formula & case & functional & remark & result \\
\hline
Zn on the Sc sublattice at the Σ5 (210)[001] symmetric tilt GB of Cu3Au-type Al$_{3}$Sc & 1.12 nm² per solute atom & DFT (PBEsol) & not checked against measurements; the solute relaxes over 1 Å off that site & segregation energy from a substitutional site in bulk Al3Sc (negative if bound) (most stable site) -0.85 eV \\
Si replacing Sc at the coincidence interface between Al$_{3}$Sc(111) and Ru(0001) & substituting on the most compressed Sc site, one solute atom per 0.87 nm², matched at 3:13 surface cells, rotated by 16.1°, Ru strained by 2.7% and 2.7% & r2SCAN meta-GGA & not checked against measurements; an idealized interface, with no sites tried inside the Ru & segregation energy from a substitutional site in bulk Al3Sc (negative if bound) -1.92 eV \\
P substituting for Al at the coincidence interface of Al$_{3}$Sc(111) with N-terminated TiN(111) & 1 solute per 0.87 nm², 1:4 surface unit cell match, twist angle 0°, TiN strain -3.4% and -3.4% & DFT (PBEsol) & not checked against measurements; an idealized interface, with no sites tried inside the TiN & segregation energy from a substitutional site in bulk Al3Sc (negative if bound) (most stable site) -0.28 eV \\
Ti_Al substitutional defect at the coincidence interface between Al$_{3}$Sc(111) and O-terminated SiO$_{2}$(0001) (α-quartz) & most compressed Al site substituted (one solute per 0.87 nm²), 3:4 commensurate cells, misorientation 30°, SiO$_{2}$ strains 1.7% and 1.7% & r2SCAN meta-GGA & not checked against measurements; an idealized interface, with no sites tried inside the SiO2; the partner has distorted; a lower structure may exist & segregation energy from a substitutional site in bulk Al3Sc (negative if bound) -0.57 eV \\
P substituting for Al at the coincidence interface of Al3Sc(111) with Ta-terminated WC-type TaN(0001) & substituting for Al 1.1 Å from the interface plane, one solute atom per 0.87 nm², matched at 1:4 surface cells, rotated by 0°, TaN strained by -1.6% and -1.6% & r2SCAN meta-GGA & not checked against measurements; an idealized interface, with no sites tried inside the TaN & segregation energy from a substitutional site in bulk Al3Sc (negative if bound) -0.44 eV \\